r2SCAN meta-GGA predicts that CuMgF5 (P21/c) has a mean Bader basin volume (Cu) of 6.9 Å³, a mean Bader basin volume (Mg) of 4.8 Å³ and a mean Bader basin volume (F) of 13.6 Å³.
r²SCAN+rVV10 gives Ca4GeBr4 (C2/m) a mean Bader basin volume (Ca) of 14.8 Å³, a mean Bader basin volume (Ge) of 44.7 Å³ and a mean Bader basin volume (Br) of 41.0 Å³.
r²SCAN+rVV10 predicts that SrTeSe2 (Pm) has a mean Bader basin volume (Sr) of 19.8 Å³, a mean Bader basin volume (Te) of 33.0 Å³ and a mean Bader basin volume (Se) of 34.3 Å³.
r2SCAN meta-GGA predicts that Sb2(SO4)3 (R-3c) has a mean Bader basin volume (Sb) of 19.0 Å³, a mean Bader basin volume (S) of 3.6 Å³ and a mean Bader basin volume (O) of 16.2 Å³.
r2SCAN meta-GGA gives Ba2CaPdO6 (Fm-3m) a mean Bader basin volume (Ba) of 22.9 Å³, a mean Bader basin volume (Ca) of 10.5 Å³, a mean Bader basin volume (Pd) of 9.8 Å³ and a mean Bader basin volume (O) of 13.4 Å³.
r²SCAN+rVV10 gives NaTlInCl6 (P-31c) a mean Bader basin volume (Na) of 9.6 Å³, a mean Bader basin volume (Tl) of 23.4 Å³, a mean Bader basin volume (In) of 13.5 Å³ and a mean Bader basin volume (Cl) of 31.9 Å³.
r2SCAN meta-GGA predicts that Sc5TiZn4 (P4/mmm) has a mean Bader basin volume (Sc) of 12.8 Å³, a mean Bader basin volume (Ti) of 26.9 Å³ and a mean Bader basin volume (Zn) of 24.9 Å³.
r2SCAN meta-GGA predicts that Ag5Au5Ga2 (C2/m) has a mean Bader basin volume (Ag) of 16.6 Å³, a mean Bader basin volume (Au) of 19.9 Å³ and a mean Bader basin volume (Ga) of 12.9 Å³.
r²SCAN+U predicts that Co7(HPO4)4(PO4)2 (P-1) has a mean Bader basin volume (Co) of 9.7 Å³, a mean Bader basin volume (H) of 1.2 Å³, a mean Bader basin volume (P) of 2.8 Å³ and a mean Bader basin volume (O) of 13.8 Å³.
r2SCAN meta-GGA predicts that HgZr(AsO4)2 (C2/m) has a mean Bader basin volume (Hg) of 23.1 Å³, a mean Bader basin volume (Zr) of 10.0 Å³, a mean Bader basin volume (As) of 7.8 Å³ and a mean Bader basin volume (O) of 16.4 Å³.
r2SCAN meta-GGA predicts that Sc6NiGa5 (Cmmm) has a mean Bader basin volume (Sc) of 11.9 Å³, a mean Bader basin volume (Ni) of 22.0 Å³ and a mean Bader basin volume (Ga) of 24.9 Å³.
r2SCAN meta-GGA gives TiNiAuAl (F-43m) a mean Bader basin volume (Ti) of 9.8 Å³, a mean Bader basin volume (Ni) of 16.1 Å³, a mean Bader basin volume (Au) of 24.6 Å³ and a mean Bader basin volume (Al) of 7.8 Å³.
r2SCAN meta-GGA predicts that La2ScZrPt2 (Ibam) has a mean Bader basin volume (La) of 26.5 Å³, a mean Bader basin volume (Sc) of 11.8 Å³, a mean Bader basin volume (Zr) of 15.7 Å³ and a mean Bader basin volume (Pt) of 36.0 Å³.
r²SCAN+rVV10 gives Bi3Sb2 (Cm) a mean Bader basin volume (Bi) of 33.1 Å³ and a mean Bader basin volume (Sb) of 34.5 Å³.
r²SCAN+U gives NiAl2O4 (P4122) a mean Bader basin volume (Ni) of 8.2 Å³, a mean Bader basin volume (Al) of 3.4 Å³ and a mean Bader basin volume (O) of 12.5 Å³.
r2SCAN meta-GGA predicts that CaZn3F8 (Cm) has a mean Bader basin volume (Ca) of 12.1 Å³, a mean Bader basin volume (Zn) of 8.9 Å³ and a mean Bader basin volume (F) of 14.4 Å³.